| Formula | Symmetry | Case | Functional | Remark | Surface formation energy [J/m²] |
|---|---|---|---|---|---|
| Pd3Cu3Ga2 | Pmmm | (010) surface plane | r²SCAN | - | 1.56 |
| Ag16Ga8B8OS31 | P1 | (100) surface plane | r²SCAN | - | 0.32 |
| PdIn32As7P24 | Cm | (11-1) surface plane | r2SCAN+rVV10 | - | 0.79 |
| Li3RhH4 | Cmcm | (001) surface plane | r²SCAN | - | 0.43 |
| Zr3Nb2Ge3 | P63/mcm | (0001) surface plane | r²SCAN | - | 1.98 |
| Sc2Pd5Ge3 | Cmc21 | (110) surface plane | r²SCAN | - | 1.32 |
| Ag2HgSiTeS3 | Cm | (001) surface | r2SCAN+rVV10 | may be polar | 0.92 |
| wurtzite CdS | - | (11-20) surface plane | r²SCAN | - | 0.43 |
| In4GeSe4 | Pa-3 | (210) surface | r2SCAN+rVV10 | - | 0.65 |
| CrZrSbO6 | P42nm | (210) surface | r2SCAN+U | may be polar | 1.61 |
| AgZnGaTe3 | I-42d | (106) surface plane | r²SCAN | - | 0.33 |
| Co2NiGe2 | Pmma | (010) surface, no spin | GGA-PBEsol | - | 1.98 |
| γ-Ca2SiO4 | - | (010) surface plane | r²SCAN | - | 1.20 |
| CaFe2SiC | Cmcm | (112) surface plane | r²SCAN | - | 1.48 |
| CdBe4Te5 | I-4m2 | (118) surface plane | r²SCAN | - | 0.46 |
| YHf2N3 | P63/mmc | (10-11) surface plane | r²SCAN | - | 1.95 |